Simulation summary

DFT-PBEsol run on Mo_2 cluster on the clean AlN(10-10) surface, lowest-energy geometry found, no chemical reaction with the support (remark: the same calculation in r2SCAN+rVV10 missed its lab check) finished: binding energy per atom against isolated adatoms (positive if bound) = 1.43 eV, energy to detach one atom as an isolated adatom = 2.87 eV, energy per atom relative to the bulk metal = 2.74 eV, binding energy per atom against free atoms (positive if bound) = 4.38 eV
r2SCAN on HSE06 geometries run on zinc-blende GaAs [F-43m], O on As's site next to a vacancy of Ga, charge -1, spin 1/2, about Cs symmetry, nucleus: As with 4 Ga at 2.45 to 2.50 Å, 4.17 Å from the atom with the most spin, mean of 2 alike finished: quadrupole coupling eQVzz/h of ⁷⁵As = 14.9 MHz, net spin on the atom (in its Voronoi cell) = 0.039 electrons
transition-state theory on RPBE//r2SCAN+rVV10 run on bare a-HfO2 slab, ligand transfer O* + CCl4 → O-CCl3* + Cl*, which hands Cl to a top Hf atom (originally bonded to 5 O), A = 1.19 nm² per surface cell (remark: not checked against measurements; a lower path may exist; one patch of a glass that a learned potential made) finished: log10 of the rate of crossing the barrier in s⁻¹ (from the gas at 1 Torr, per free site, 150 °C) = -12.5, log10 of the rate of crossing the barrier in s⁻¹ (from the gas at 1 Torr, per free site, 250 °C) = -9.7, log10 of the rate of crossing the barrier in s⁻¹ (from the gas at 1 Torr, per free site, 350 °C) = -7.8
DFT (r2SCAN) run on a-InGaZnO4 cooled at a rate of 270 × 10¹² K/s, In atom (bonded to 5 O and 1 H; to 6 O without the defect; 2.30 Å from the defect) at an O vacancy holding one H (charge +1; as H on metal; the missing O was bonded to 2 In, 1 Ga and 1 Zn; nearest metals Ga at 1.8 Å, In at 2.2 Å, In at 2.3 Å, Zn at 2.4 Å and In at 3.6 Å) (remark: not checked against measurements; a learned potential made the glass; without the cell's charged background, about 0.2 eV higher per unit of positive charge; with the core hole its sign may differ) finished: initial-state In 1s binding-energy shift (relative to its element's mean in the defect-free film) = 0.62 eV, initial-state In 1s binding-energy shift (relative to the same atom without the defect) = 0.53 eV
DFT (r2SCAN) run on a-InGaZnO (In:Ga:Zn = 5:1:3), O atom (bonded to 3 In and 1 Zn; 3.42 Å from the defect) at an O vacancy holding one H (charge -1; as H on metal; the missing O was bonded to 3 In and 1 Zn; nearest metals In at 1.9 Å, Zn at 2.3 Å, In at 2.3 Å, In at 2.5 Å and In at 3.7 Å) (remark: such values missed their lab check; a learned potential made the glass; it may ionize in a larger cell; metals trap two of the electrons, and in HSE06 such forms are almost never as stable as charge +1) finished: quadrupole coupling C_Q of ¹⁷O = 0.49 MHz, field-gradient asymmetry η = 0.40
rev-vdW-DF2 run on CHCHCC* dissociation into C2H2* and C2* on Mo(321) (remark: this method missed its lab check) finished: activation barrier from the adsorbed reactant = 0.76 eV
RPBE ΔSCF on r2SCAN+rVV10 geometries run on clean CoSi2(111) surface with Si–Co–Si trilayer termination, Cl atom (bonded to Si of the surface) of reacted MoCl5 (split into Cl3Mo (on Co and Si), Cl (on Co and Si) and Cl (on Si)), at a coverage of 0.91/nm² (remark: not checked against measurements; other products may be lower) finished: core-level Cl 2p3/2 binding-energy shift (relative to Cl bonded to H in gaseous HCl, after adding the adsorbate-free surface's work function) = -4.00 eV
r2SCAN+rVV10 run on Pd_6/α-Al2O3(0001) (clean surface), lowest in energy among the flat-lying isomers (remark: the flat form isn't level) finished: shortest Pd-Pd distance within the cluster = 2.51 Å, shortest distance to a surface O atom = 2.23 Å, net Bader charge on the cluster = -0.40 e, net Hirshfeld spin moment on the cluster = 1.9 μB, adhesion energy against the free cluster frozen in this shape (positive if bound) = 6.26 eV